First-principles data

compound & space group & case & method & remark & result \\
\hline
bilayer of ZrSSe (Se-Zr-S from the bottom) on ZrSSe (S-Zr-Se from the bottom) in AbC AcB stacking & - & sites lettered from the bottom, anions in capitals & rev-vdW-DF2 with spin-orbit coupling & not checked against measurements & difference in mean electrostatic potential at the atomic sites (upper layer minus lower) 79.3 mV \\
adsorbate-free W(110) & - & reacted SnCl4 (split into Sn (on W) and 4 × Cl (on W)), coverage 0.88 per nm² & r2SCAN on r2SCAN+rVV10 geometries & other products may be lower & adsorbate-modified work function 4.59 eV \\
InAl3As4 & P-43m & Re on Al's site, an ordered alloy, with the pure elements as reservoirs & r2SCAN with HSE06 band edges & not checked against measurements & ΔH$_f$ (E$_F$ = E$_{VBM}$ + E$_g$/2) 3.93 eV; most stable charge state with the Fermi level at midgap 0.00 e \\
a-In-Zn-O (cation ratio In:Zn = 2:1) & - & Zn atom (bonded to 5 O at 1.98 to 2.40 Å), defect-free, quenched sample 4 & LAK on r2SCAN geometries & such values missed their lab check; a learned potential made the glass & ⁶⁷Zn quadrupolar coupling constant C_Q -17.1 MHz \\
BP (space group F-43m) doped with Mg to 2.7×10²¹ cm⁻³ (6.25% substitution of B) & - & periodic array of neutral dopants, at the undoped r2SCAN lattice & DFT (r2SCAN) & not checked against measurements & spin–orbit coupling (SOC) contribution to the depth of E$_F$ below the valence band top for the pure host with rigid bands at the same hole density 0.014 eV \\
(101) surface of α-cristobalite SiO$_2$ bearing 2.4 trimethylsiloxy and 2.4 OH groups per square nanometer & - & surface O atom (bonded to H and Si, and to Si of the adsorbate; 3.2 Å below the adsorbate-free surface's top heavy atom) beside intact adsorbed SiF2, coverage 0.61 per nm² & HSE06 ΔSCF on r2SCAN+rVV10 geometries & its lab check passed, but had no case like this; one of several forms of this termination; at best metastable, as a reacted form is lower & O 1s binding energy (referenced to the vacuum level of the adsorbate-free surface, calibrated to one measured line) 538.91 eV; ΔE$_B$(O 1s) relative to the substrate line 1.68 eV \\
RuO2 & P42/mnm & P trapped at a vacancy of Ru, P next to 6 O & DFT (r2SCAN) & run without spin, though r2SCAN would give the crystal moments; rough, from a coarse k-mesh & relaxation volume -9.5 Å3 \\
zircon-type HfO$_4$Si & - & vacancy-titanium pair (V$_{O}$–Ti$_{Hf}$), charge -1, spin 1/2, about Cs symmetry, nucleus: Hf with 7 O at 2.09 to 2.27 Å, 3.63 Å from the atom with the most spin & PBEsol on HSE06 geometries & - & atomic spin population (Voronoi partitioning) -0.002 electrons \\
a-In-Ga-O (cation ratio In:Ga = 1:2) & - & O atom (bonded to 1 In and 2 Ga at 1.86 to 2.09 Å) (the lower in coupling of 2 such), defect-free, quenched sample 8 & r2SCAN with semicore states & such values missed their lab check; a learned potential made the glass & oxygen-17 quadrupolar coupling C_Q 2.18 MHz \\
non-crystalline In–Ga–Zn oxide with [In]:[Ga]:[Zn] = 3:2:1 & - & O atom (bonded to 2 In and 1 Ga; 3.63 Å from the defect) at an O vacancy (charge +2; the missing O was bonded to 4 In; nearest metals In at 2.2 Å, In at 2.4 Å, In at 2.5 Å, In at 2.5 Å and In at 3.0 Å) & DFT (r2SCAN) & such values missed their lab check; a learned potential made the glass; the sign means little, as η is near 1 & oxygen-17 quadrupolar coupling C_Q 5.37 MHz; asymmetry parameter η of the electric field gradient tensor 0.91 \\
AsIn$_4$P$_3$ & No. 215 & potassium in an interstitial position (K$_{i}$), an ordered alloy & DD-RSH-CAM & a lower state may be missing; this method missed its lab check & most positive stable charge state 1 e; lower limit of the stable charge states 0.00 e \\
(100) surface of β-ZrF$_4$ & - & reaction Zr(N2H4)* + N2H4(g) → Zr(N2H4)2* at a top Zr atom (originally bonded to 6 F), 1.54 nm² cell & r2SCAN+rVV10 & not checked against measurements; a state may be metastable & reaction energy for uptake of the ligand -1.18 eV \\
the aqueous cleavage of the Ge-N bond of GeF3-NHGe(OH)3 (a cluster model of the oxidised surface of a nitride of Ge) by H2O2 (keeping its O-O bond) & - & 3 further explicit waters, etchant at 1 mol/L, associative path & ωB97M-V/SMD//B3LYP-D4 & this method missed its lab check; no saddle was found, so a constrained structure stands in for it & electronic energy of the sixth transition state relative to the separated reactants, Ge-N breaks -68.3 kJ/mol \\
tetragonal SrTiO$_3$(001) with a TiO$_2$ top layer, initially bare, after 9.9 HCl per nm² are adsorbed & - & reaction HCl(g) → HCl(surface, split or whole), 1.21 nm² cell & RPBE//r2SCAN+rVV10 & not checked against measurements; a rebuilt layer, which a real surface needn't reach & coverage-averaged reaction energy, 0 → this coverage -0.79 eV; mean differential reaction energy over the coverage step from 7.4 per nm² to this coverage -0.27 eV \\
reaction AlH3(N(CH3)3)* → AlH3* + N(CH3)3* on Al/Rh-terminated RhAl(110) precovered with 5.9 Cl per nm² & - & 1.01 nm² cell & rev-vdW-DF2 & this method missed its lab check on clean surfaces' barriers; the barrier may be too high, as the path starts above the reactants' lowest state; only an estimate, as no saddle converged & energy of the activated complex relative to the reactant in the gas phase -1.73 eV; ΔΔE_TS (covered − clean, each vs. gas phase) 0.54 eV \\
non-crystalline In–Ga–Zn oxide with [In]:[Ga]:[Zn] = 1:4:1 & - & O atom (bonded to 1 In and 2 Ga; 2.60 Å from the defect) at an O vacancy holding one H (charge -1; as H on metal; the missing O was bonded to 2 Ga and 1 Zn; nearest metals Zn at 1.6 Å, Ga at 1.7 Å, Ga at 1.9 Å, Ga at 3.2 Å and Ga at 3.2 Å) & HSE06 on r2SCAN geometries & such values missed their lab check; a learned potential made the glass; metals trap two of the electrons, and in HSE06 such forms are almost never as stable as charge +1 & oxygen-17 quadrupolar coupling C_Q 2.97 MHz \\